Calculations on electrons in AgNO2 (space group Imm2) with HSE06 with spin–orbit coupling yield a largest ratio of power factor to scattering time at 300 K of 15 ×10¹⁰ W/(m K² s), a largest ratio of power factor to scattering time at 600 K of 32 ×10¹⁰ W/(m K² s) and a largest ratio of power factor to scattering time at 900 K of 46 ×10¹⁰ W/(m K² s).
With DFT (r2SCAN), we obtain for SrO (space group P63/mmc, No. 194) (600 K) a cubic anharmonicity of the forces at classical thermal amplitudes as a percentage of the harmonic term of 22, a percent 4-phonon contribution to τ⁻¹ of heat-carrying phonons of 15 and a wave-like tunneling share of κL in percent of 17.
Calculations on EuLiO2 (space group Pnma, No. 62) with DFT (r2SCAN) yield a Li RMS displacement per axis at 0 K of 0.087 angstrom, a Eu RMS displacement per axis at 0 K of 0.033 angstrom and an O RMS displacement per axis at 0 K of 0.060 angstrom.
Calculations on BeCu2GeTe4 (space group I-4, No. 82) with r2SCAN+rVV10 and r2SCAN (remark: signs depend on the cell's orientation) yield a piezoelectric coefficient e14 of 0.09 C/m2, a piezoelectric coefficient e15 of -0.07 C/m2, a piezoelectric coefficient e31 of -0.02 C/m2 and a piezoelectric coefficient e36 of 0.05 C/m2.
Calculations on holes in Nb4Sr5O15 (space group P-3m1, No. 164) with r2SCAN with spin–orbit coupling yield a thermoelectric power (TEP) at 600 K with doping of 1e+18 per cubic centimetre of 789 uV/K, a thermoelectric power (TEP) at 600 K with doping of 1e+19 per cubic centimetre of 591 uV/K, a thermoelectric power (TEP) at 600 K with doping of 1e+20 per cubic centimetre of 395 uV/K and a thermoelectric power (TEP) at 600 K with doping of 1e+21 per cubic centimetre of 208 uV/K.
Calculations on holes in Pb3O4 (space group P42/mbc) with r2SCAN with spin–orbit coupling yield a largest ratio of power factor to scattering time at 300 K of 14 ×10¹⁰ W/(m K² s), a largest ratio of power factor to scattering time at 600 K of 23 ×10¹⁰ W/(m K² s) and a largest ratio of power factor to scattering time at 900 K of 26 ×10¹⁰ W/(m K² s).
With r2SCAN+rVV10, we obtain for MnPS3 (space group R-3, No. 148) (600 K) a frequency at 50% cumulative lattice thermal conductivity of 45 cm⁻¹ and a frequency at 90% cumulative lattice thermal conductivity of 105 cm⁻¹.
Calculations on half-Heusler CoTiSb (300 K) with DFT (r2SCAN) yield a cubic anharmonicity of the forces at classical thermal amplitudes as a percentage of the harmonic term of 13, a percent 4-phonon contribution to τ⁻¹ of heat-carrying phonons of 3 and a wave-like tunneling share of κL in percent of 0.00.
Calculations on AlZnPS (space group R3m, No. 160) with DFT (r2SCAN) (remark: without LO-TO splitting) yield a top zone-centre optical mode of 456 cm⁻¹.
With DFT (r2SCAN), we obtain for Ca2TeO5 (space group C2/c, No. 15) (600 K) a frequency at 50% cumulative lattice thermal conductivity of 79 cm⁻¹ and a frequency at 90% cumulative lattice thermal conductivity of 339 cm⁻¹.
Calculations on VBiSr2O6 (space group Cmc21, No. 36) (300 K) with DFT (r2SCAN) yield a median group velocity of heat-carrying phonons along the direction of highest thermal conductivity of 1.9 km/s and a median relaxation time of heat-carrying phonons along the highest-κ direction of 4.5 ps.
Calculations on In4P6N12S (space group Cm) with DFT (r2SCAN) yield a P–N nearest-neighbor distance of 1.59 angstrom, an In–N nearest-neighbor distance of 2.13 angstrom and an In–S nearest-neighbor distance of 2.39 angstrom.
With DFT (r2SCAN), we obtain for CaGa2As2O7 (space group R32) a formation energy per atom of -2.0 eV atom⁻¹.
Calculations on FeOF (space group Pnma) (at 300 K) with r2SCAN+U yield a cubic anharmonicity of the forces at classical thermal amplitudes as a percentage of the harmonic term of 17, a percent 4-phonon contribution to τ⁻¹ of heat-carrying phonons of 8 and a wave-like tunneling share of κL in percent of 6.
With DFT (r2SCAN), we obtain for CaSO3 (space group P21/c) (at 600 K) a median mean free path Λ of thermal energy carriers of 5.9 nm, a v_median of heat-carrying phonons of 3.1 km/s and a median τ of heat-carrying phonons of 1.8 ps.
Calculations on ZrMnP (space group Pnma) with DFT (PBEsol) yield a spin-resolved e-ph coupling parameter λ (minority spin) of 0.35 and a transport e-ph coupling strength of minority-spin electrons of 0.35.
With r2SCAN+rVV10, we obtain for BiCs3O3 (space group P213, No. 198) a Cs RMS displacement per axis at 298 K of 0.149 angstrom, a Bi RMS displacement per axis at 298 K of 0.135 angstrom and an O RMS displacement per axis at 298 K of 0.163 angstrom.
With r2SCAN with spin–orbit coupling, we obtain for electrons in Al2GeSe (space group I-42d) a highest power factor normalised by the relaxation time at 300 K with a Seebeck coefficient of magnitude no less than 100 microvolts per K of 6.8 ×10¹⁰ W/(m K² s) and a highest power factor normalised by the relaxation time at 900 K with a Seebeck coefficient of magnitude no less than 100 microvolts per K of 44 ×10¹⁰ W/(m K² s).
Calculations on Sn2CdBeP4 (space group I-4, No. 82) (300 K) with DFT (r2SCAN) yield a κL along a of 18 W m⁻¹ K⁻¹, a lattice contribution to the b-axis thermal conductivity of 18 W m⁻¹ K⁻¹ and a phonon thermal conductivity parallel to c of 17 W m⁻¹ K⁻¹.
Calculations on electrons as charge carriers in TaNaN2 (space group R-3m, No. 166) with HSE06 with spin–orbit coupling yield a thermoelectric power (TEP) at 600 K with doping of 1e+18 per cubic centimetre of -657 uV/K, a thermoelectric power (TEP) at 600 K with doping of 1e+19 per cubic centimetre of -459 uV/K, a thermoelectric power (TEP) at 600 K with doping of 1e+20 per cubic centimetre of -266 uV/K and a thermoelectric power (TEP) at 600 K with doping of 1e+21 per cubic centimetre of -108 uV/K.
Calculations on LaGeSbO6 (space group P312, No. 149) with DFT (r2SCAN) yield a La c-axis RMS displacement at 298 K of 0.064 angstrom, a u_rms of La perpendicular to c at 298 K of 0.085 angstrom, a Ge c-axis RMS displacement at 298 K of 0.072 angstrom, a u_rms of Ge perpendicular to c at 298 K of 0.060 angstrom, a Sb c-axis RMS displacement at 298 K of 0.068 angstrom and a u_rms of Sb perpendicular to c at 298 K of 0.057 angstrom.
With r2SCAN+U, we obtain for MnSrF5 (space group C2/c, No. 15) a max. phonon frequency of 705 cm⁻¹, a highest long-wavelength LO phonon frequency ωLO of 705 cm⁻¹, a first moment of the normalized phonon density of states of 256 cm⁻¹, an equivalent Debye temperature for the first phonon frequency moment of 492 K, a largest phonon band gap of 30 cm⁻¹ and a ZPE of 47.7 meV atom⁻¹.
With HSE06 with spin–orbit coupling, we obtain for holes in Ca4PNSe (space group Cmcm, No. 63) a largest ratio of power factor to scattering time at 300 K of 6.0 ×10¹⁰ W/(m K² s), a largest ratio of power factor to scattering time at 600 K of 20 ×10¹⁰ W/(m K² s) and a largest ratio of power factor to scattering time at 900 K of 37 ×10¹⁰ W/(m K² s).
Calculations on ScCoAg2F7 (space group Imma, No. 74) with r2SCAN+U yield a percent expansion of the a axis for 1% volume expansion of 0.23, a relative change in lattice constant b (%) for a volume expansion of 1% of 0.31 and a linear strain along c (%) per 1% increase in volume of 0.46.